DFT results

We ran hybrid DFT (HSE06) on Al₂LaCu [F-43m] and found that its calculated electronic band gap is 0.0 eV. We ran DFT-PBEsol on HgMnSSe [Cm] (remark: not the ground state) and found that its E_f is -0.3 eV atom⁻¹.